DFT results

Compound; Space group; lab value; Theory; Remark; Result
TiLi5NAs2; P4/mmm, #123; -; MACE-MPA-0 (machine-learned potential); -; "modulus of rigidity (Hill average) 36.69 GPa; isotropic Young's modulus in the Voigt–Reuss–Hill (VRH) scheme 87.73 GPa; elastic tensor component C11 69.21 GPa; elastic tensor component C12 21.94 GPa; elastic tensor component C13 31.10 GPa; elastic tensor component C33 160.8 GPa"
copper indium antimonide (Cu3In3Sb2); Pmm2, #25; -; MACE-MPA-0 (machine-learned potential); -; "modulus of rigidity (Hill average) 12.28 GPa; isotropic Young's modulus in the Voigt–Reuss–Hill (VRH) scheme 33.98 GPa; Poisson's ratio from the Hill-averaged bulk and shear moduli 0.383; longitudinal sound velocity v_l (polycrystalline) 3.036 km/s; v_t (polycrystal) 1.320 km/s; θ_D from elastic constants 156.2 K"
cesium rubidium bromide (CsRbBr2); R-3m, #166; -; PBE; -; "modulus of rigidity (Hill average) 5.68 GPa; isotropic Young's modulus in the Voigt–Reuss–Hill (VRH) scheme 14.54 GPa; elastic tensor component C11 18.04 GPa; elastic tensor component C12 6.32 GPa; elastic tensor component C13 8.58 GPa"
InAlPBi; Pmm2, #25; -; PET-MAD-S 1.6 (machine-learned potential); -; "modulus of rigidity (Hill average) 25.21 GPa; isotropic Young's modulus in the Voigt–Reuss–Hill (VRH) scheme 65.40 GPa; Poisson's ratio from the Hill-averaged bulk and shear moduli 0.297; longitudinal sound velocity v_l (polycrystalline) 3.962 km/s; v_t (polycrystal) 2.129 km/s; θ_D from elastic constants 231.7 K"
tungsten molybdenum sulfide (WMo3S8); Pmm2, #25; -; PET-MAD-S 1.6+D3(BJ) (machine-learned potential); -; "modulus of rigidity (Hill average) 45.44 GPa; isotropic Young's modulus in the Voigt–Reuss–Hill (VRH) scheme 110.0 GPa; Poisson's ratio from the Hill-averaged bulk and shear moduli 0.211"
Ba2CaTi3O9; P4/mmm; -; rigid-ion Morse (force field); -; "modulus of rigidity (Hill average) 89.44 GPa; isotropic Young's modulus in the Voigt–Reuss–Hill (VRH) scheme 227.5 GPa; elastic tensor component C11 240.1 GPa; elastic tensor component C12 135.5 GPa; elastic tensor component C13 127.0 GPa; elastic tensor component C33 237.2 GPa"
intermetallic AgCu2Co; P-6m2, #187; -; EAM (force field); -; "modulus of rigidity (Hill average) 30.89 GPa; isotropic Young's modulus in the Voigt–Reuss–Hill (VRH) scheme 85.41 GPa; elastic tensor component C11 165.8 GPa; elastic tensor component C12 112.1 GPa; elastic tensor component C13 84.77 GPa; elastic tensor component C33 194.4 GPa"
Sn7Ge3Si6; Pm, #6; -; PET-MAD-S 1.6 (machine-learned potential); -; "modulus of rigidity (Hill average) 29.58 GPa; isotropic Young's modulus in the Voigt–Reuss–Hill (VRH) scheme 75.49 GPa; Poisson's ratio from the Hill-averaged bulk and shear moduli 0.276; Vickers hardness H_V from an empirical formula 4.466 GPa; longitudinal sound velocity v_l (polycrystalline) 4.513 km/s; v_t (polycrystal) 2.510 km/s"
Ni8GeSi7; R3, #146; -; SevenNet-l3i5 (machine-learned potential); -; "modulus of rigidity (Hill average) 28.86 GPa; isotropic Young's modulus in the Voigt–Reuss–Hill (VRH) scheme 82.04 GPa; elastic tensor component C11 227.2 GPa; elastic tensor component C12 152.6 GPa; elastic tensor component C13 154.7 GPa; elastic tensor component C33 190.0 GPa"
Cs2Rb2PI; R-3m, #166; -; LDA; doubtful; "modulus of rigidity (Hill average) 3.61 GPa; isotropic Young's modulus in the Voigt–Reuss–Hill (VRH) scheme 9.70 GPa; elastic tensor component C11 17.63 GPa; elastic tensor component C12 10.73 GPa; elastic tensor component C13 7.79 GPa; elastic tensor component C33 10.78 GPa"
intermetallic TiRh2CuAl8; Cmmm, #65; -; PET-OMAD-S (machine-learned potential); -; "modulus of rigidity (Hill average) 52.82 GPa; isotropic Young's modulus in the Voigt–Reuss–Hill (VRH) scheme 136.0 GPa"
body-centered tetragonal C; -; C (diamond, Fd-3m): shear modulus 535 GPa, Young's modulus 1000 GPa; LDA; -; "modulus of rigidity (Hill average) 435.0 GPa; isotropic Young's modulus in the Voigt–Reuss–Hill (VRH) scheme 978.5 GPa; elastic tensor component C11 983.6 GPa; elastic tensor component C12 192.0 GPa; elastic tensor component C13 75.23 GPa"